Computed values

According to DD-RSH-CAM, W at the Pb position in B1 PbSe (remark: a charge may not be stable; a further charge may be stable; this method missed its lab check) has a highest stable charge state of 4 e.
At the HSE06 level, Ca at the Al position in scandium aluminum nitride ScAl7N8 in Cm, #8 (ordered alloy, Wyckoff position 2a, coordinated by 4 N at an average distance of 1.91 Å) (remark: a further charge may be stable; not checked against measurements) shows a highest stable charge state of 1 e and a q_min (lowest stable charge state) of -1 e.
At the HSE06 level, Nb interstitial inside the layer of free-standing monolayer 2H-WSe2 shows a most positive stable charge state of 1 e and a q_min (stable charge states) of -1 e.
At the r2SCAN+rVV10 with HSE06 band edges level, Ag at the In position in indium aluminum arsenide In3AlAs4 in P-43m, #215 (alloy with an ordered atomic arrangement) (remark: a further charge may be stable) shows a highest stable charge state of 0.00 e.
According to DD-RSH-CAM, Ge on As's site in Al8SbAs7 in F-43m (an ordered alloy, on the 24g site with 4 Al neighbours at a mean 2.47 Å) (remark: a further charge may be stable; this method missed its lab check) has a highest stable charge state of 0.00 e and a q_min (lowest stable charge state) of -1 e.
According to HSE06, Ru at the Ti position in rhombohedral BaTiO3 (remark: a charge may not be stable) has a highest stable charge state of 4 e.
According to r2SCAN with HSE06 band edges, K at the Si position in zircon (ZrSiO4) has a highest stable charge state of 2 e and a q_min (lowest stable charge state) of -3 e.
According to r2SCAN+rVV10 with HSE06 band edges, vanadium at the Mo position in alpha-MoTe2 (remark: this method missed its lab check) has a highest stable charge state of 0.00 e and a q_min (lowest stable charge state) of -1 e.
At the DD-RSH-CAM level, vanadium at the Sb position in antimonselite (Sb2Se3) (Wyckoff position 4c, coordinated by 5 Se at an average distance of 2.84 Å) (remark: this method missed its lab check) shows a highest stable charge state of 0.00 e and a q_min (lowest stable charge state) of -1 e.
At the DD-RSH-CAM level, Pt at the Sb position in BiSbTe3 in P2/m, #10 (alloy with an ordered atomic arrangement) (remark: a further charge may be stable; this method missed its lab check) shows a highest stable charge state of 1 e and a q_min (lowest stable charge state) of -1 e.
According to HSE06, Re on Al's site in Ga7AlAs8 in F-43m (an ordered alloy) has a highest stable charge state of 1 e and a q_min (lowest stable charge state) of 0.00 e.
According to DD-RSH-CAM, Li at the B position in zinc-blende BAs has a highest stable charge state of 1 e and a q_min (lowest stable charge state) of -2 e.
At the HSE06 level, H at the O position in magnesium zinc oxide MgZnO2 in Pmc2_1, #26 (ordered alloy, 2a site coordinated by 2 Mg and 2 Zn at an average distance of 1.98 Å) (remark: this method missed its lab check) shows a highest stable charge state of 1 e and a q_min (lowest stable charge state) of 0.00 e.
At the DD-RSH-CAM level, Sr at the Zn position in zinc selenide ZnSe shows a highest stable charge state of 1 e and a q_min (lowest stable charge state) of 0.00 e.
According to r2SCAN with HSE06 band edges, Ce at the Al position in gallium aluminum phosphide GaAl3P4 in P-43m, #215 (alloy with an ordered atomic arrangement) (remark: not checked against measurements) has a highest stable charge state of 1 e and a q_min (lowest stable charge state) of 0.00 e.
According to HSE06, Bi at the Ga position in gallium aluminum antimonide GaAlSb2 in P-4m2, #115 (alloy with an ordered atomic arrangement) (remark: a charge may not be stable) has a highest stable charge state of 2 e.
At the DD-RSH-CAM level, interstitial Pt in Ge4SeS3 in P-1, #2 (alloy with an ordered atomic arrangement) (remark: a lower state may be missing; a further charge may be stable; this method missed its lab check) shows a highest stable charge state of 2 e and a q_min (lowest stable charge state) of 0.00 e.
At the DD-RSH-CAM level, interstitial Pt in magnesium zinc selenide MgZn3Se4 in P-43m, #215 (alloy with an ordered atomic arrangement) (remark: a lower state may be missing; this method missed its lab check) shows a highest stable charge state of 2 e and a q_min (lowest stable charge state) of 0.00 e.
According to r2SCAN+rVV10 with HSE06 band edges, Mg at the Bi position in rhombohedral Bi2Te3 (remark: this method missed its lab check) has a highest stable charge state of 0.00 e and a q_min (lowest stable charge state) of -1 e.
According to DD-RSH-CAM, interstitial Ti in indium aluminum phosphide InAlP2 in P-4m2, #115 (remark: a lower state may be missing; a further charge may be stable; this method missed its lab check) has a highest stable charge state of 3 e and a q_min (lowest stable charge state) of 0.00 e.
At the HSE06 level, Mn at the Mg position in rutile MgF2 in P4_2/mnm, #136 (remark: this method missed its lab check) shows a highest stable charge state of 2 e and a q_min (lowest stable charge state) of 0.00 e.
At the r2SCAN+rVV10 with HSE06 band edges level, Au at the Al position in Al4Sb3As in P-43m, #215 (alloy with an ordered atomic arrangement) (remark: a charge may not be stable) shows a highest stable charge state of 1 e.
According to HSE06, Pt at the Be position in wurtzite BeO (remark: a further charge may be stable) has a highest stable charge state of 2 e and a q_min (lowest stable charge state) of -4 e.
At the r2SCAN with HSE06 band edges level, Ir on Al's site in Al7BN8 in Cm (an ordered alloy, on the 4b site with 4 N neighbours at a mean 1.90 Å) shows a highest stable charge state of 3 e and a q_min (lowest stable charge state) of -4 e.
At the r2SCAN with HSE06 band edges level, As on O's site in Aurivillius-phase SrBi2Ta2O9 in Cmc21 (on the 8b site with 1 Ta neighbours at a mean 1.89 Å) (remark: this method missed its lab check) shows a highest stable charge state of 7 e and a q_min (lowest stable charge state) of -1 e.
At the HSE06 level, Mn on B's site in zinc-blende BP in F-43m (remark: this method missed its lab check) shows a highest stable charge state of 1 e and a q_min (lowest stable charge state) of -1 e.
At the r2SCAN with HSE06 band edges level, Nb on La's site in rhombohedral LaAlO3 in R-3c (remark: a further charge may be stable) shows a highest stable charge state of 2 e and a q_min (lowest stable charge state) of -1 e.
At the r2SCAN with HSE06 band edges level, Ir at the Li position in rhombohedral LiNbO3 in R3c, #161 (remark: a further charge may be stable; the carriers may be the host's own; a charge may not be stable) shows a highest stable charge state of 6 e.
According to HSE06, As at the Se position in magnesium zinc selenide MgZn7Se8 in F-43m, #216 (ordered alloy, 16e site, CN = 4 (Zn), mean bond 2.47 Å) (remark: not checked against measurements) has a highest stable charge state of 1 e and a q_min (lowest stable charge state) of -1 e.
According to HSE06, the H adatom defect in free-standing monolayer TiS3 (remark: a charge is only barely stable) has a most positive stable charge state of 1 e and a q_min (stable charge states) of -1 e.
At the HSE06 level, P at the Cd position in magnesium cadmium telluride Mg3CdTe4 in P-43m, #215 (alloy with an ordered atomic arrangement) (remark: a charge may not be stable) shows a highest stable charge state of 2 e and a q_min (lowest stable charge state) of -3 e.
At the DD-RSH-CAM level, interstitial Na in InAl3P4 in P-43m (an ordered alloy) (remark: a lower state may be missing; this method missed its lab check) shows a highest stable charge state of 1 e and a q_min (lowest stable charge state) of 0.00 e.